r²SCAN predicts that orthorhombic CaLaPt2In4 [#38] has a mean interband ε2 from 800 to 2500 nm of 31. r²SCAN predicts that MnRh4Ga3 [R-3m] has a mean interband ε2 from 800 to 2500 nm of 24. r²SCAN predicts that tetragonal LaNbGa [#129] has a mean interband ε2 from 800 to 2500 nm of 32. r2SCAN+rVV10 predicts that rhombohedral BaRh [#166] has a mean interband ε2 from 800 to 2500 nm of 19. r²SCAN gives tetragonal Ir2HfGa [#139] a mean interband ε2 from 800 to 2500 nm of 5.5. r2SCAN+rVV10 predicts that Ba2MnS4 [I4/mmm] has a mean interband ε2 from 800 to 2500 nm of 4.5. r²SCAN predicts that orthorhombic Sc2HfPd3Ge3 [#38] has a mean interband ε2 from 800 to 2500 nm of 19. r²SCAN gives rhombohedral Hf2GaN [#160] a mean interband ε2 from 800 to 2500 nm of 23. r²SCAN gives monoclinic Ag2Zn [#15] a mean interband ε2 from 800 to 2500 nm of 35. r²SCAN gives hexagonal SnNbS2 [#187] a mean interband ε2 from 800 to 2500 nm of 11. r²SCAN gives tetragonal ScMo [#129] a mean interband ε2 from 800 to 2500 nm of 43. r²SCAN gives hexagonal La3RhSn5 [#189] a mean interband ε2 from 800 to 2500 nm of 31. r²SCAN predicts that CoNiSi4 [R-3m] has a mean interband ε2 from 800 to 2500 nm of 12. r2SCAN+rVV10 gives monoclinic NiSe2Br [#12] a mean interband ε2 from 800 to 2500 nm of 16. r²SCAN predicts that tetragonal Ti2Bi [#139] has a mean interband ε2 from 800 to 2500 nm of 29. r²SCAN predicts that orthorhombic Sr3Cu2Ge3 [#63] has a mean interband ε2 from 800 to 2500 nm of 15. r²SCAN predicts that PuB2C [R-3m] has a mean interband ε2 from 800 to 2500 nm of 26. r²SCAN predicts that La3Rh2 [P-3m1] has a mean interband ε2 from 800 to 2500 nm of 28. r²SCAN predicts that hexagonal Hf3NiZn2Al3 [#189] has a mean interband ε2 from 800 to 2500 nm of 28. r2SCAN+rVV10 gives ZrInBi [I4/mmm] a mean interband ε2 from 800 to 2500 nm of 36. r²SCAN predicts that monoclinic Nb2CuAs [#11] has a mean interband ε2 from 800 to 2500 nm of 41. r2SCAN+rVV10 gives monoclinic AgMo6Se6 [#12] a mean interband ε2 from 800 to 2500 nm of 2.3. r2SCAN+rVV10 gives rhombohedral BiSb (bismuth antimonide) [#166] a mean interband ε2 from 800 to 2500 nm of 65. r²SCAN predicts that monoclinic Mg2Pd8In [#12] has a mean interband ε2 from 800 to 2500 nm of 40.